Within r2SCAN with HSE06 band edges, the Rh2P/AlGaSb2(001) interface (remark: this method failed its lab check) is found to have a Schottky barrier height for electrons of 0.63 eV and a Schottky barrier height for holes of 0.22 eV.
the RuAl/Ge(111) interface was studied in r²SCAN, where its specific interfacial energy equals 1.00 J/m2.